Relaxed structures from a DFT study of the reaction O-AlMe2* + H2O → O-AlMe(OH)* + CH4 (co-reactant's ligand exchange; following O-H* + AlMe3 → O-AlMe2* + CH4; the grafted Al is bonded to one O and one OH of the surface) on amorphous HfO2 with 6.7 OH per nm²

They can include metastable forms and reference structures, such as a clean host or a free molecule. Learned potentials proposed many of the starting structures, and made any amorphous part.

A slab (AlC2H19Hf28O63), relaxed in r2SCAN+rVV10 with the first 49 atoms held:
113
Lattice="11.0452 0 0 -0.3012 10.8186 0 0 0 27.5" pbc="T T F"
H 3.936 6.808 6
O 4.147 7.473 6.655
H 0.503 1.544 7.021
H 2.618 3.776 7.005
O 1.034 0.885 7.479
O 1.971 3.436 7.627
H 6.892 8.544 7.691
O 1.544 9.102 7.869
O 9.528 8.735 8.066
Hf 3.057 7.979 8.209
H 4.377 10.627 8.22
O 2.018 6.307 8.3
O 4.565 9.685 8.312
O 6.901 8.257 8.61
Hf -0.088 9.996 8.559
O 10.165 4.413 8.75
Hf 2.333 1.742 8.914
O 4.261 1.958 8.916
Hf 1.026 4.792 8.981
H 6.879 6.044 8.958
O 9.872 0.572 9.287
O 6.962 5.309 9.578
O 7.571 2.533 9.751
Hf 8.725 8.243 9.782
O 1.72 0.124 9.932
Hf 5.617 9.168 10.042
O 1.548 3.061 10.13
Hf 8.717 4.309 10.109
O 3.958 7.954 10.117
Hf 5.618 2.347 10.356
O 9.403 6.454 10.389
O 10.53 9.066 10.431
O 5.564 0.263 10.567
Hf 8.797 1.012 10.78
O 7.66 9.826 10.836
O 0.983 5.385 10.872
O 5.046 4.194 10.951
O 6.887 7.56 10.973
O 9.74 2.813 11.215
Hf 6.206 5.764 11.69
O 1.466 8.172 11.661
Hf 0.733 10.249 11.7
Hf -0.152 6.857 11.828
Hf 0.517 3.438 11.92
O 7.726 4.499 11.956
O 4.279 2.079 12.061
O 6.846 1.814 12.203
Hf 3.387 7.977 12.179
O 5.192 9.052 12.168
O 9.943 0.153 12.268
O 0.968 1.466 12.333
O 4.178 6.112 12.325
Hf 5.153 0.304 12.632
O 10.299 5.033 12.593
O 2.8 10.169 12.551
Hf 7.386 8.699 12.742
Hf 4.026 4.018 12.777
O 9.407 8.086 12.787
O 2.094 3.808 13.15
O 6.737 6.884 13.469
O 6.682 10.455 13.497
Hf 7.482 3.124 13.614
O 5.771 4.234 13.646
O 0.455 9.898 13.727
O 0.391 6.868 13.914
Hf 10.781 1.051 13.984
O -0.083 3.146 14.223
O 3.041 8.106 14.244
O 8.856 1.719 14.263
O 4.411 0.205 14.52
Hf 10.236 5.159 14.577
Hf 10.176 8.584 14.749
O 8.285 4.705 14.8
O 7.953 8.76 14.824
Hf 2.257 10.071 14.756
O 3.23 5.155 14.912
H 5.837 4.876 14.963
Hf 7.92 0.121 15.143
O 1.564 1.212 15.065
O 6.568 1.857 15.111
Hf 1.838 3.288 15.148
O 3.887 2.846 15.353
Hf 7.437 6.71 15.373
Hf 1.973 6.787 15.398
O 9.635 10.511 15.391
O 9.47 6.836 15.625
O 0.772 5.038 15.798
O 5.895 5.336 15.885
O 1.009 8.6 15.851
Hf 4.947 1.299 16.115
Hf 4.148 4.635 16.686
O 3.152 10.633 16.69
O 6.263 10.695 16.721
O 6.684 7.716 16.941
H 6.191 9.765 17.016
O 3.015 6.43 17.112
O 2.35 3.57 17.231
H 2.709 10.449 17.523
O 5.135 2.851 17.586
H 6.125 7.276 17.59
H 1.696 4.127 17.67
H 5.915 2.951 18.136
H 4.571 8.945 18.432
O 4.651 5.439 18.645
Al 3.311 6.718 18.855
C 4.035 8.495 19.272
H 4.98 4.902 19.367
H 3.229 9.186 19.548
H 0.921 6.478 19.761
H 1.721 4.916 19.872
C 1.878 5.995 19.989
H 4.722 8.482 20.124
H 2.056 6.166 21.055

A slab (AlC2H19Hf28O63), relaxed in r2SCAN+rVV10 with the first 49 atoms held:
113
Lattice="11.0452 0 0 -0.3012 10.8186 0 0 0 27.5" pbc="T T F"
H 3.936 6.808 6
O 4.147 7.473 6.655
H 0.503 1.544 7.021
H 2.618 3.776 7.005
O 1.034 0.885 7.479
O 1.971 3.436 7.627
H 6.892 8.544 7.691
O 1.544 9.102 7.869
O 9.528 8.735 8.066
Hf 3.057 7.979 8.209
H 4.377 10.627 8.22
O 2.018 6.307 8.3
O 4.565 9.685 8.312
O 6.901 8.257 8.61
Hf -0.088 9.996 8.559
O 10.165 4.413 8.75
Hf 2.333 1.742 8.914
O 4.261 1.958 8.916
Hf 1.026 4.792 8.981
H 6.879 6.044 8.958
O 9.872 0.572 9.287
O 6.962 5.309 9.578
O 7.571 2.533 9.751
Hf 8.725 8.243 9.782
O 1.72 0.124 9.932
Hf 5.617 9.168 10.042
O 1.548 3.061 10.13
Hf 8.717 4.309 10.109
O 3.958 7.954 10.117
Hf 5.618 2.347 10.356
O 9.403 6.454 10.389
O 10.53 9.066 10.431
O 5.564 0.263 10.567
Hf 8.797 1.012 10.78
O 7.66 9.826 10.836
O 0.983 5.385 10.872
O 5.046 4.194 10.951
O 6.887 7.56 10.973
O 9.74 2.813 11.215
Hf 6.206 5.764 11.69
O 1.466 8.172 11.661
Hf 0.733 10.249 11.7
Hf -0.152 6.857 11.828
Hf 0.517 3.438 11.92
O 7.726 4.499 11.956
O 4.279 2.079 12.061
O 6.846 1.814 12.203
Hf 3.387 7.977 12.179
O 5.192 9.052 12.168
O 9.959 0.18 12.263
O 0.99 1.489 12.349
O 4.183 6.126 12.347
Hf 5.156 0.299 12.637
O 10.285 5.043 12.589
O 2.788 10.193 12.551
Hf 7.386 8.689 12.749
Hf 4.036 3.967 12.818
O 9.406 8.108 12.82
O 2.071 3.981 13.147
O 6.783 6.868 13.449
O 6.717 10.458 13.482
Hf 7.473 3.143 13.582
O 5.804 4.318 13.608
O 0.443 9.917 13.728
O 0.403 6.863 13.911
Hf 10.781 1.073 13.992
O -0.061 3.164 14.206
O 3.009 8.123 14.247
O 8.855 1.753 14.3
O 4.479 0.051 14.54
Hf 10.266 5.153 14.574
O 8.296 4.737 14.811
Hf 10.171 8.615 14.764
Hf 2.248 10.09 14.763
O 3.869 2.803 14.914
H 5.679 5.082 14.88
O 7.881 8.722 14.909
O 6.518 1.88 14.986
Hf 7.879 0.16 15.148
O 1.542 1.235 15.08
Hf 1.884 3.341 15.124
O 3.221 5.248 15.076
Hf 7.503 6.629 15.337
Hf 1.93 6.802 15.373
O 9.589 10.516 15.38
O 9.524 6.842 15.629
O 0.764 5.029 15.826
O 5.804 5.533 15.791
O 0.982 8.647 15.853
Hf 4.858 1.433 15.973
O 3.09 10.797 16.686
O 6.529 0.101 16.751
Hf 4.215 4.87 16.929
O 2.491 3.542 17.187
O 2.845 6.549 17.237
H 6.021 10.15 17.299
H 2.8 0.077 17.438
O 5.103 2.953 17.424
O 7.253 7.156 17.385
H 1.773 3.982 17.658
H 8.1 7.469 17.722
H 4.528 8.902 17.883
H 3.009 7.127 17.987
H 5.745 3.031 18.135
O 5.067 5.622 18.46
Al 6.075 6.994 18.858
C 4.988 8.659 18.85
H 5.555 9.541 19.179
H 4.158 8.592 19.566
H 7.906 5.831 20.278
C 7.312 6.747 20.368
H 8.022 7.573 20.484
H 6.777 6.675 21.32

A slab (AlC2H19Hf28O63), relaxed in r2SCAN+rVV10 with the first 49 atoms held:
113
Lattice="11.0452 0 0 -0.3012 10.8186 0 0 0 27.5" pbc="T T F"
H 3.936 6.808 6
O 4.146 7.474 6.655
H 0.503 1.544 7.021
H 2.618 3.776 7.006
O 1.034 0.885 7.479
O 1.971 3.436 7.627
H 6.892 8.544 7.691
O 1.544 9.102 7.87
O 9.528 8.735 8.066
Hf 3.057 7.979 8.209
H 4.377 10.627 8.22
O 2.018 6.307 8.3
O 4.565 9.685 8.312
O 6.901 8.256 8.61
Hf -0.088 9.996 8.558
O 10.165 4.413 8.75
Hf 2.333 1.742 8.914
O 4.261 1.958 8.916
Hf 1.026 4.792 8.981
H 6.879 6.044 8.958
O 9.872 0.572 9.287
O 6.962 5.309 9.578
O 7.57 2.533 9.751
Hf 8.725 8.243 9.782
O 1.72 0.124 9.932
Hf 5.617 9.168 10.042
O 1.548 3.061 10.13
Hf 8.717 4.309 10.109
O 3.958 7.954 10.117
Hf 5.618 2.347 10.356
O 9.403 6.454 10.39
O 10.53 9.066 10.431
O 5.564 0.263 10.567
Hf 8.797 1.012 10.78
O 7.66 9.826 10.836
O 0.983 5.385 10.872
O 5.046 4.194 10.951
O 6.887 7.56 10.973
O 9.74 2.813 11.216
Hf 6.206 5.764 11.69
O 1.466 8.172 11.661
Hf 0.732 10.249 11.7
Hf -0.152 6.857 11.828
Hf 0.517 3.438 11.92
O 7.726 4.499 11.956
O 4.279 2.08 12.061
O 6.846 1.814 12.203
Hf 3.387 7.977 12.179
O 5.192 9.052 12.168
O 9.944 0.153 12.267
O 0.968 1.466 12.332
O 4.178 6.112 12.325
Hf 5.153 0.304 12.633
O 10.299 5.033 12.593
O 2.8 10.17 12.551
Hf 7.385 8.699 12.742
Hf 4.027 4.017 12.778
O 9.407 8.087 12.787
O 2.094 3.809 13.15
O 6.738 6.884 13.469
O 6.682 10.455 13.497
Hf 7.483 3.125 13.613
O 5.772 4.236 13.645
O 0.455 9.898 13.726
O 0.391 6.867 13.914
Hf 10.78 1.051 13.984
O -0.083 3.146 14.222
O 3.041 8.107 14.244
O 8.856 1.719 14.263
O 4.414 0.202 14.521
Hf 10.237 5.159 14.577
Hf 10.176 8.585 14.749
O 8.286 4.705 14.801
O 7.953 8.76 14.824
Hf 2.257 10.072 14.755
O 3.23 5.158 14.91
H 5.839 4.878 14.959
Hf 7.919 0.122 15.143
O 1.563 1.212 15.066
O 6.569 1.859 15.11
Hf 1.838 3.288 15.147
O 3.887 2.846 15.344
Hf 7.439 6.71 15.374
Hf 1.972 6.788 15.397
O 9.634 10.511 15.39
O 9.472 6.836 15.625
O 0.773 5.036 15.798
O 5.896 5.338 15.882
O 1.01 8.601 15.85
Hf 4.945 1.303 16.113
Hf 4.15 4.638 16.682
O 3.149 10.641 16.691
O 6.263 10.7 16.722
O 6.695 7.713 16.947
H 6.191 9.774 17.026
O 3.016 6.431 17.111
O 2.356 3.567 17.229
H 2.702 10.463 17.522
O 5.14 2.857 17.581
H 6.141 7.277 17.602
H 1.703 4.121 17.674
H 5.939 2.967 18.101
H 4.534 8.966 18.363
O 4.66 5.439 18.637
Al 3.329 6.726 18.851
C 4.08 8.499 19.242
H 4.979 4.89 19.355
H 3.308 9.185 19.61
H 0.943 6.482 19.771
H 1.762 4.933 19.909
C 1.907 6.015 20.003
H 4.849 8.468 20.021
H 2.089 6.209 21.065

A slab (AlC2H19Hf28O63), relaxed in r2SCAN+rVV10 with the first 49 atoms held:
113
Lattice="11.0452 0 0 -0.3012 10.8186 0 0 0 27.5" pbc="T T F"
H 3.936 6.808 6
O 4.147 7.473 6.655
H 0.503 1.544 7.021
H 2.618 3.776 7.005
O 1.034 0.885 7.479
O 1.971 3.436 7.627
H 6.892 8.544 7.691
O 1.544 9.102 7.869
O 9.528 8.735 8.066
Hf 3.057 7.979 8.209
H 4.377 10.627 8.22
O 2.018 6.307 8.3
O 4.565 9.685 8.312
O 6.901 8.257 8.61
Hf -0.088 9.996 8.559
O 10.165 4.413 8.75
Hf 2.333 1.742 8.914
O 4.261 1.958 8.916
Hf 1.026 4.792 8.981
H 6.879 6.044 8.958
O 9.872 0.572 9.287
O 6.962 5.309 9.578
O 7.571 2.533 9.751
Hf 8.725 8.243 9.782
O 1.72 0.124 9.932
Hf 5.617 9.168 10.042
O 1.548 3.061 10.13
Hf 8.717 4.309 10.109
O 3.958 7.954 10.117
Hf 5.618 2.347 10.356
O 9.403 6.454 10.389
O 10.53 9.066 10.431
O 5.564 0.263 10.567
Hf 8.797 1.012 10.78
O 7.66 9.826 10.836
O 0.983 5.385 10.872
O 5.046 4.194 10.951
O 6.887 7.56 10.973
O 9.74 2.813 11.215
Hf 6.206 5.764 11.69
O 1.466 8.172 11.661
Hf 0.733 10.249 11.7
Hf -0.152 6.857 11.828
Hf 0.517 3.438 11.92
O 7.726 4.499 11.956
O 4.279 2.079 12.061
O 6.846 1.814 12.203
Hf 3.387 7.977 12.179
O 5.192 9.052 12.168
O 9.943 0.153 12.268
O 0.968 1.466 12.333
O 4.178 6.112 12.325
O 2.8 10.169 12.549
Hf 5.151 0.303 12.632
O 10.299 5.033 12.593
Hf 7.386 8.7 12.742
Hf 4.026 4.017 12.777
O 9.408 8.087 12.787
O 2.094 3.809 13.151
O 6.738 6.884 13.469
O 6.68 10.455 13.498
Hf 7.482 3.124 13.612
O 5.772 4.235 13.645
O 0.455 9.898 13.727
O 0.392 6.867 13.914
Hf 10.78 1.051 13.985
O -0.084 3.146 14.222
O 3.041 8.108 14.244
O 8.855 1.719 14.264
O 4.411 0.203 14.521
Hf 10.237 5.159 14.577
Hf 10.175 8.585 14.748
O 8.285 4.706 14.8
O 7.954 8.76 14.824
Hf 2.256 10.07 14.758
O 3.231 5.16 14.911
H 5.838 4.876 14.96
Hf 7.919 0.121 15.143
O 1.561 1.213 15.068
O 6.567 1.859 15.11
Hf 1.837 3.286 15.148
O 3.887 2.848 15.346
Hf 7.439 6.708 15.373
Hf 1.972 6.788 15.397
O 9.634 10.511 15.391
O 9.471 6.836 15.625
O 0.773 5.037 15.798
O 5.897 5.335 15.883
O 1.01 8.602 15.851
Hf 4.945 1.303 16.112
Hf 4.149 4.639 16.683
O 3.148 10.641 16.691
O 6.262 10.7 16.722
O 6.69 7.712 16.944
H 6.189 9.773 17.024
O 3.014 6.43 17.112
O 2.355 3.569 17.23
H 2.698 10.466 17.522
O 5.137 2.855 17.582
H 6.137 7.272 17.597
H 1.701 4.123 17.673
H 5.932 2.961 18.11
H 4.538 8.957 18.388
O 4.659 5.443 18.639
Al 3.321 6.721 18.854
C 4.057 8.496 19.256
H 4.988 4.898 19.356
H 3.27 9.183 19.592
H 0.924 6.436 19.734
H 1.775 4.908 19.911
C 1.893 5.995 19.992
H 4.799 8.474 20.062
H 2.049 6.208 21.055

A slab (AlC2H21Hf28O64), relaxed in r2SCAN+rVV10 with the first 49 atoms held:
116
Lattice="11.0452 0 0 -0.3012 10.8186 0 0 0 27.5" pbc="T T F"
H 3.936 6.808 6
O 4.147 7.473 6.655
H 0.503 1.544 7.021
H 2.618 3.776 7.005
O 1.034 0.885 7.479
O 1.971 3.436 7.627
H 6.892 8.544 7.691
O 1.544 9.102 7.869
O 9.528 8.735 8.066
Hf 3.057 7.979 8.209
H 4.377 10.627 8.22
O 2.018 6.307 8.3
O 4.565 9.685 8.312
O 6.901 8.257 8.61
Hf -0.088 9.996 8.559
O 10.165 4.413 8.75
Hf 2.333 1.742 8.914
O 4.261 1.958 8.916
Hf 1.026 4.792 8.981
H 6.879 6.044 8.958
O 9.872 0.572 9.287
O 6.962 5.309 9.578
O 7.571 2.533 9.751
Hf 8.725 8.243 9.782
O 1.72 0.124 9.932
Hf 5.617 9.168 10.042
O 1.548 3.061 10.13
Hf 8.717 4.309 10.109
O 3.958 7.954 10.117
Hf 5.618 2.347 10.356
O 9.403 6.454 10.389
O 10.53 9.066 10.431
O 5.564 0.263 10.567
Hf 8.797 1.012 10.78
O 7.66 9.826 10.836
O 0.983 5.385 10.872
O 5.046 4.194 10.951
O 6.887 7.56 10.973
O 9.74 2.813 11.215
Hf 6.206 5.764 11.69
O 1.466 8.172 11.661
Hf 0.733 10.249 11.7
Hf -0.152 6.857 11.828
Hf 0.517 3.438 11.92
O 7.726 4.499 11.956
O 4.279 2.079 12.061
O 6.846 1.814 12.203
Hf 3.387 7.977 12.179
O 5.192 9.052 12.168
O 9.946 0.151 12.27
O 0.968 1.464 12.335
O 4.174 6.112 12.328
O 2.802 10.174 12.549
Hf 5.156 0.307 12.632
O 10.302 5.032 12.596
Hf 7.379 8.7 12.742
Hf 4.025 4.016 12.775
O 9.402 8.084 12.781
O 2.093 3.805 13.154
O 6.732 6.884 13.47
O 6.676 10.453 13.503
Hf 7.476 3.12 13.622
O 5.766 4.227 13.646
O 0.461 9.887 13.734
O 0.383 6.877 13.913
Hf 10.783 1.049 13.988
O -0.082 3.142 14.231
O 3.035 8.118 14.235
O 8.856 1.715 14.263
O 4.402 0.24 14.514
Hf 10.233 5.156 14.579
Hf 10.159 8.579 14.737
Hf 2.274 10.093 14.749
O 8.282 4.7 14.803
O 7.959 8.76 14.816
O 3.234 5.141 14.911
H 5.819 4.865 14.978
Hf 7.92 0.12 15.148
O 1.571 1.207 15.067
O 6.57 1.856 15.12
Hf 1.848 3.288 15.16
O 3.884 2.841 15.389
Hf 7.427 6.698 15.375
Hf 2.003 6.751 15.355
O 9.638 10.507 15.397
O 9.463 6.834 15.625
O 0.773 5.042 15.791
O 5.885 5.331 15.891
O 1.005 8.588 15.889
Hf 4.949 1.301 16.136
Hf 4.144 4.653 16.742
O 3.176 10.603 16.689
O 6.27 10.695 16.727
O 6.689 7.717 16.929
H 6.196 9.768 17.032
O 3.04 6.498 17.066
O 2.332 3.596 17.241
H 1.372 8.611 17.464
H 2.808 10.283 17.524
O 5.114 2.849 17.607
H 6.102 7.335 17.59
H 1.68 4.148 17.689
H 5.772 2.911 18.301
O 1.814 8.61 18.37
H 4.703 9.106 18.506
O 4.551 5.468 18.634
Al 3.27 6.976 18.8
H 1.11 8.601 19.025
C 4.528 8.406 19.331
H 4.912 5.027 19.403
H 1.029 5.889 19.509
H 5.51 8.076 19.685
C 1.95 6.169 20.039
H 4.089 9.004 20.137
H 2.305 5.259 20.535
H 1.638 6.848 20.842

A slab (AlC2H21Hf28O64), relaxed in r2SCAN+rVV10 with the first 49 atoms held:
116
Lattice="11.0452 0 0 -0.3012 10.8186 0 0 0 27.5" pbc="T T F"
H 3.936 6.808 6
O 4.147 7.473 6.655
H 0.503 1.544 7.021
H 2.618 3.776 7.005
O 1.034 0.885 7.479
O 1.971 3.436 7.627
H 6.892 8.544 7.691
O 1.544 9.102 7.869
O 9.528 8.735 8.066
Hf 3.057 7.979 8.209
H 4.377 10.627 8.22
O 2.018 6.307 8.3
O 4.565 9.685 8.312
O 6.901 8.257 8.61
Hf -0.088 9.996 8.559
O 10.165 4.413 8.75
Hf 2.333 1.742 8.914
O 4.261 1.958 8.916
Hf 1.026 4.792 8.981
H 6.879 6.044 8.958
O 9.872 0.572 9.287
O 6.962 5.309 9.578
O 7.571 2.533 9.751
Hf 8.725 8.243 9.782
O 1.72 0.124 9.932
Hf 5.617 9.168 10.042
O 1.548 3.061 10.13
Hf 8.717 4.309 10.109
O 3.958 7.954 10.117
Hf 5.618 2.347 10.356
O 9.403 6.454 10.389
O 10.53 9.066 10.431
O 5.564 0.263 10.567
Hf 8.797 1.012 10.78
O 7.66 9.826 10.836
O 0.983 5.385 10.872
O 5.046 4.194 10.951
O 6.887 7.56 10.973
O 9.74 2.813 11.215
Hf 6.206 5.764 11.69
O 1.466 8.172 11.661
Hf 0.733 10.249 11.7
Hf -0.152 6.857 11.828
Hf 0.517 3.438 11.92
O 7.726 4.499 11.956
O 4.279 2.079 12.061
O 6.846 1.814 12.203
Hf 3.387 7.977 12.179
O 5.192 9.052 12.168
O 9.947 0.162 12.264
O 0.973 1.468 12.334
O 4.172 6.117 12.323
Hf 5.165 0.305 12.642
O 10.289 5.036 12.581
O 2.797 10.183 12.56
Hf 4.027 4.008 12.78
O 9.404 8.099 12.82
Hf 7.378 8.671 12.762
O 2.086 3.843 13.137
O 6.762 6.861 13.461
O 6.703 10.443 13.504
Hf 7.479 3.132 13.596
O 5.786 4.274 13.608
O 0.452 9.907 13.726
O 0.419 6.856 13.898
Hf 10.769 1.051 13.976
O -0.087 3.145 14.193
O 8.848 1.726 14.29
O 3.038 8.122 14.256
O 4.454 0.144 14.544
Hf 10.264 5.153 14.564
O 8.301 4.715 14.815
H 5.735 5.033 14.844
Hf 10.182 8.598 14.763
Hf 2.261 10.087 14.752
O 3.197 5.205 14.902
O 7.89 8.718 14.912
O 6.529 1.866 15.016
O 1.545 1.223 15.063
Hf 1.834 3.295 15.119
Hf 7.894 0.138 15.16
O 3.885 2.887 15.2
Hf 7.525 6.641 15.391
Hf 1.957 6.802 15.399
O 9.604 10.505 15.378
O 9.55 6.825 15.601
O 0.773 5.015 15.806
O 5.804 5.48 15.771
O 1 8.632 15.847
Hf 4.916 1.4 16.07
Hf 4.142 4.706 16.664
O 3.099 10.775 16.697
O 6.579 0.091 16.801
O 2.974 6.462 17.134
O 2.406 3.528 17.19
H 2.803 0.005 17.449
O 7.316 7.024 17.359
H 6.107 10.157 17.386
O 5.211 2.975 17.457
H 4.958 8.711 17.491
H 1.743 4.044 17.665
H 6.479 7.272 17.762
H 6.014 3.207 17.946
H 7.432 5.51 18.216
O 4.699 5.488 18.567
C 4.74 8.586 18.56
O 7.264 4.674 18.725
Al 3.625 6.956 18.736
H 4.21 9.487 18.88
H 5.524 5.2 18.992
H 5.68 8.557 19.123
H 7.967 4.615 19.376
H 1.534 7.564 20.101
H 1.839 5.838 20.212
C 2.329 6.817 20.192
H 2.781 6.963 21.177

A slab (AlC2H21Hf28O64), relaxed in r2SCAN+rVV10 with the first 49 atoms held:
116
Lattice="11.0452 0 0 -0.3012 10.8186 0 0 0 27.5" pbc="T T F"
H 3.936 6.808 6
O 4.147 7.473 6.655
H 0.503 1.544 7.021
H 2.618 3.776 7.005
O 1.034 0.885 7.479
O 1.971 3.436 7.627
H 6.892 8.544 7.691
O 1.544 9.102 7.869
O 9.528 8.735 8.066
Hf 3.057 7.979 8.209
H 4.377 10.627 8.22
O 2.018 6.307 8.3
O 4.565 9.685 8.312
O 6.901 8.257 8.61
Hf -0.088 9.996 8.559
O 10.165 4.413 8.75
Hf 2.333 1.742 8.914
O 4.261 1.958 8.916
Hf 1.026 4.792 8.981
H 6.879 6.044 8.958
O 9.872 0.572 9.287
O 6.962 5.309 9.578
O 7.571 2.533 9.751
Hf 8.725 8.243 9.782
O 1.72 0.124 9.932
Hf 5.617 9.168 10.042
O 1.548 3.061 10.13
Hf 8.717 4.309 10.109
O 3.958 7.954 10.117
Hf 5.618 2.347 10.356
O 9.403 6.454 10.389
O 10.53 9.066 10.431
O 5.564 0.263 10.567
Hf 8.797 1.012 10.78
O 7.66 9.826 10.836
O 0.983 5.385 10.872
O 5.046 4.194 10.951
O 6.887 7.56 10.973
O 9.74 2.813 11.215
Hf 6.206 5.764 11.69
O 1.466 8.172 11.661
Hf 0.733 10.249 11.7
Hf -0.152 6.857 11.828
Hf 0.517 3.438 11.92
O 7.726 4.499 11.956
O 4.279 2.079 12.061
O 6.846 1.814 12.203
Hf 3.387 7.977 12.179
O 5.192 9.052 12.168
O 9.948 0.161 12.263
O 0.973 1.468 12.334
O 4.173 6.117 12.323
Hf 5.165 0.305 12.642
O 10.289 5.036 12.581
O 2.798 10.184 12.561
Hf 4.026 4.008 12.779
O 9.404 8.099 12.819
Hf 7.378 8.672 12.762
O 2.086 3.842 13.137
O 6.761 6.861 13.462
O 6.703 10.444 13.504
Hf 7.479 3.132 13.596
O 5.785 4.273 13.608
O 0.452 9.907 13.726
O 0.418 6.856 13.898
Hf 10.769 1.051 13.976
O -0.087 3.145 14.193
O 8.849 1.725 14.289
O 3.038 8.121 14.256
O 4.455 0.142 14.545
Hf 10.264 5.153 14.564
O 8.301 4.714 14.816
H 5.735 5.031 14.845
Hf 10.182 8.597 14.763
Hf 2.261 10.087 14.753
O 3.197 5.204 14.902
O 7.891 8.718 14.912
O 6.529 1.866 15.016
O 1.545 1.223 15.063
Hf 1.834 3.295 15.119
Hf 7.895 0.137 15.16
O 3.885 2.887 15.203
Hf 7.525 6.639 15.391
Hf 1.958 6.802 15.399
O 9.604 10.506 15.378
O 9.549 6.825 15.601
O 0.773 5.015 15.806
O 5.804 5.477 15.772
O 1 8.632 15.846
Hf 4.917 1.399 16.071
Hf 4.142 4.704 16.665
O 3.096 10.778 16.698
O 6.58 0.09 16.801
O 2.974 6.462 17.133
O 2.404 3.529 17.191
H 2.794 0.018 17.445
O 7.317 7.024 17.358
H 6.108 10.155 17.384
O 5.209 2.972 17.461
H 4.978 8.697 17.488
H 1.74 4.048 17.661
H 6.481 7.277 17.763
H 6.01 3.204 17.954
H 7.43 5.512 18.217
O 4.699 5.489 18.568
C 4.742 8.588 18.555
O 7.264 4.678 18.728
Al 3.625 6.959 18.734
H 4.206 9.493 18.85
H 5.523 5.203 18.995
H 5.672 8.565 19.134
H 7.97 4.622 19.377
H 1.513 7.551 20.066
H 1.859 5.837 20.234
C 2.325 6.827 20.188
H 2.764 7.015 21.172

A slab (AlC2H21Hf28O64), relaxed in r2SCAN+rVV10 with the first 49 atoms held:
116
Lattice="11.0452 0 0 -0.3012 10.8186 0 0 0 27.5" pbc="T T F"
H 3.936 6.808 6
O 4.146 7.474 6.655
H 0.503 1.544 7.021
H 2.618 3.776 7.006
O 1.034 0.885 7.479
O 1.971 3.436 7.627
H 6.892 8.544 7.691
O 1.544 9.102 7.87
O 9.528 8.735 8.066
Hf 3.057 7.979 8.209
H 4.377 10.627 8.22
O 2.018 6.307 8.3
O 4.565 9.685 8.312
O 6.901 8.256 8.61
Hf -0.088 9.996 8.558
O 10.165 4.413 8.75
Hf 2.333 1.742 8.914
O 4.261 1.958 8.916
Hf 1.026 4.792 8.981
H 6.879 6.044 8.958
O 9.872 0.572 9.287
O 6.962 5.309 9.578
O 7.57 2.533 9.751
Hf 8.725 8.243 9.782
O 1.72 0.124 9.932
Hf 5.617 9.168 10.042
O 1.548 3.061 10.13
Hf 8.717 4.309 10.109
O 3.958 7.954 10.117
Hf 5.618 2.347 10.356
O 9.403 6.454 10.39
O 10.53 9.066 10.431
O 5.564 0.263 10.567
Hf 8.797 1.012 10.78
O 7.66 9.826 10.836
O 0.983 5.385 10.872
O 5.046 4.194 10.951
O 6.887 7.56 10.973
O 9.74 2.813 11.216
Hf 6.206 5.764 11.69
O 1.466 8.172 11.661
Hf 0.732 10.249 11.7
Hf -0.152 6.857 11.828
Hf 0.517 3.438 11.92
O 7.726 4.499 11.956
O 4.279 2.08 12.061
O 6.846 1.814 12.203
Hf 3.387 7.977 12.179
O 5.192 9.052 12.168
O 9.908 0.166 12.282
O 0.955 1.467 12.334
O 4.178 6.116 12.33
O 2.788 10.168 12.532
Hf 5.182 0.307 12.645
O 10.29 5.043 12.582
Hf 4.032 4.001 12.805
O 9.4 8.093 12.78
Hf 7.371 8.716 12.758
O 2.077 3.872 13.146
O 6.747 6.892 13.465
Hf 7.477 3.095 13.632
O 5.802 4.279 13.627
O 6.663 10.437 13.612
O 0.444 9.903 13.709
O 0.398 6.868 13.907
Hf 10.727 1.05 13.98
O 10.921 3.15 14.176
O 3.014 8.139 14.258
O 8.814 1.686 14.406
O 4.362 0.213 14.495
Hf 10.242 5.155 14.561
Hf 10.168 8.582 14.713
Hf 2.23 10.081 14.731
O 8.291 4.706 14.81
O 7.95 8.722 14.848
H 5.821 4.927 14.891
O 3.221 5.291 14.894
O 1.507 1.243 15.065
O 6.488 1.893 15.062
O 3.854 2.957 15.116
Hf 1.8 3.286 15.104
Hf 7.891 0.067 15.321
Hf 7.486 6.663 15.353
Hf 1.931 6.823 15.404
O 9.656 10.487 15.357
O 9.508 6.826 15.615
O 0.763 5.017 15.795
O 5.88 5.389 15.831
O 0.973 8.634 15.855
Hf 4.824 1.42 16.025
Hf 4.12 4.753 16.626
O 6.306 0.076 16.746
O 3.041 10.759 16.665
O 2.959 6.467 17.15
O 7.005 7.536 17.126
O 2.418 3.532 17.166
H 7.764 8.941 17.428
H 9.14 9.725 17.418
O 8.186 9.857 17.414
H 5.895 10.211 17.416
H 2.488 10.721 17.45
O 5.099 2.975 17.489
H 1.749 4.029 17.65
H 6.009 3.095 17.774
H 6.392 7.14 17.754
H 4.444 9.021 17.91
O 4.778 5.567 18.545
Al 3.481 6.866 18.821
C 4.34 8.634 18.929
H 5.123 4.993 19.23
H 5.335 8.603 19.387
H 3.759 9.37 19.494
H 1.912 5.226 20.073
C 2.21 6.274 20.19
H 1.288 6.865 20.166
H 2.607 6.373 21.206
